Simulation summary

Formula; Method; Remark; Work of separation (WoS) [J/m^2]; Adhesion work (no more than twice the surface energy of the metal) [J/m^2]; θc [degrees]
Ca (111) on HfSi (210) (FeB structure); r²SCAN+rVV10; this method failed its lab check; 1.77; 1.12; 0